DFT results

formula & symmetry & system & functional & average volume per atom [Å3/atom] \\
\hline
MgBeSi2As4 & I-4 & - & DFT (r2SCAN) & 21 \\
SrCaO₂ & P4/mmm & - & MACE-MPA-0 (machine-learned potential) & 16 \\
Sc₃Ni₂Zn & P4/mmm & (100) biaxial strain, ε = +1.2% & BLYP & 17 \\
K₂RbSc₃Te₆ & Cm & - & DFT-PBEsol & 32 \\